Computed values

According to r²SCAN, Ge1 O4 Zr1 [#8] has a density ρ of 4.847 g/cm3, a mean NN distance of 1.858 angstrom, a unit-cell parameter a of 12.37 angstrom, a cell length b of 3.801 angstrom, a conventional unit-cell parameter β of 107.0 ° and a mean distance between the Zr site and its first-shell neighbors of 2.076 angstrom.